Formula & Method & Remark & dTS(Si-H), breaking bond [angstrom] & Imaginary frequency of the transition state (magnitude, rigid slab) [cm-1] & Bader charge on the adsorbate in the transition state (net) [e] & ZPE correction to Ea,fwd [eV] \\
\hline
the reaction SiH2F2* → SiHF2* + H* on Mo(321) & rev-vdW-DF2 & it probably has a faster way to split & 1.86 & 175 & -0.75 & -0.04 \\
dissociation of adsorbed SiH₃F into adsorbed SiH₂F and H on Si/Ti-terminated C54 TiSi₂(131) (a < b < c setting) & rev-vdW-DF2 & - & 2.05 & 549 & -0.80 & -0.08 \\